Computed values

formula & theory & remark & static dielectric constant \\
\hline
amorphous Ta17.5Sc15.5O67 & r2SCAN meta-GGA & a learned potential made the glass & 20.9 \\
amorphous IGTO (In:Ga:Sn = 48:32:20) & r2SCAN meta-GGA & a learned potential made the glass & 14.9 \\